Q: What does r2SCAN give for rhombohedral KMg₂Fe₃S₇ (space group R3m)?
A: The stabilisation energy of the lowest-energy order found (collinear or non-collinear) with respect to the candidate's own magnetic order is 31.4 meV per magnetic atom, the energy lowering due to spin noncollinearity with the structure frozen is 31.7 meV per magnetic atom, the angle between the nearest non-collinear spins is 120 deg, the energy lowering from the most stable collinear to a non-collinear spin structure is 18.8 meV per magnetic atom, the stabilisation energy of non-coplanar magnetic order with respect to the lowest-energy planar or collinear order is 0.0 meV per magnetic atom and the ΔE = E(FM) − E(lowest order, noncollinear included) is 298 meV per magnetic atom.

Task: estimate the r2SCAN result for tetragonal SrAu₂Be₂ (space group I4/mmm).
Answer: crystallographic density D_x 8.69 g/cm^3, E_coh per atom 3.53 eV atom⁻¹ and density of states at the Fermi level 0.43 per eV per atom

Q: What does r2SCAN give for rhombohedral NaCr₄O₂N₃ (space group R-3m)?
A: The cell volume per atom is 9.4 Å³/atom.

Task: estimate the PBE result for orthorhombic TaCuAl (space group Cmcm).
Answer: E_form -0.28 eV atom⁻¹

Task: estimate the r2SCAN result for rhombohedral Na₂FeIO₆ (space group R3).
Answer: magnetic moment 0.00 μB per atom

Task: estimate the r2SCAN result for triclinic Sr₂Ge₅N₈ (space group P1).
Answer: magnetic moment 0.00 μB per atom

Q: What does r2SCAN give for monoclinic NaYSe₂ (space group P2/m)?
A: The cell volume per atom is 25.0 Å³/atom.

Q: What does HSEsol give for tetragonal lithium hexafluoroplumbate (space group P4₂/mnm)?
A: The magnetic moment is 0.00 μB per atom.

Q: What does HSE06 give for tetragonal CsCu₂F₆ (space group I4₁/amd)?
A: The electronic band gap at the HSE06 level is 0.00 eV.

Task: estimate the r2SCAN, on the structure from r2SCAN+rVV10 result for K2Ag2SiS4 (space group Fddd).
Answer: optical relative permittivity at the r²SCAN level 4.56

Task: estimate the r2SCAN+U result for monoclinic Co₅O₈ (space group C2/m).
Answer: crystallographic density D_x 5.31 g/cm^3 and decomposition energy ΔE_d (compound minus competing phases) 138 meV/atom

Task: estimate the r2SCAN+D4 result for triclinic HIClO (space group P-1).
Answer: E_form -0.33 eV atom⁻¹

Task: estimate the HSEsol result for Li2CdSiS4 (space group Pna21).
Answer: E_form -1.10 eV atom⁻¹

Q: What does HSE06 give for orthorhombic Rb₂Te₃ (space group Cmc2₁)?
A: The calculated direct band gap is 1.20 eV.

Task: estimate the r2SCAN result for orthorhombic RaMn₂O₄ (space group Cmmm).
Answer: magnetic moment 0.00 μB per atom

Q: What does PBE give for cubic La₃Bi (space group Pm-3m)?
A: The magnetic moment is 0.00 μB per atom.